Calculated properties

Task: estimate the r²SCAN result for Cs2Rh2SeS3 (#8).
Answer: volume 23.2 Å³/atom

Q: What does r²SCAN give for Ga3AlP3Sb (#160)?
A: The volume is 22.3 Å³/atom.

Task: estimate the r²SCAN result for VH4O2I2 (#12).
Answer: volume 19.3 Å³/atom

Task: estimate the r²SCAN result for CsRbFeH4 (I-4m2).
Answer: volume 22.9 Å³/atom

Task: estimate the GGA-PBEsol result for DyAgAu4 (#119).
Answer: volume 19.1 Å³/atom

Task: estimate the r²SCAN+D3(BJ) result for Sc2STe2 (#8).
Answer: volume 26.8 Å³/atom

Task: estimate the r²SCAN+rVV10 result for Pb2SSe (#141).
Answer: volume 27.6 Å³/atom

Q: What does r²SCAN give for D03 V3Al?
A: The volume is 13.7 Å³/atom.

Task: estimate the CHGNet 0.3.0 (machine-learned potential) result for CoNi5 (#123).
Answer: volume 10.8 Å³/atom

Task: estimate the GGA-PBEsol result for Ga2AlAsS3 (Cm).
Answer: volume 22.4 Å³/atom

Task: estimate the PET-OMat-S (machine-learned potential) result for NbNiAs (#62).
Answer: volume 14.5 Å³/atom

Task: estimate the GGA-PBEsol result for Y6NiPt3Ag6 (#174).
Answer: volume 20.7 Å³/atom

Task: estimate the GGA-PBEsol result for Ta4TiPt3 (#65).
Answer: volume 16.2 Å³/atom

Task: estimate the GGA-PBEsol result for Fe5Co2Rh (#139).
Answer: volume 11.6 Å³/atom

Q: What does HSE06+D3 give for Hf2S3Se (#11)?
A: The volume is 23.5 Å³/atom.

Q: What does WC give for BaCaGe (#62)?
A: The volume is 32.4 Å³/atom.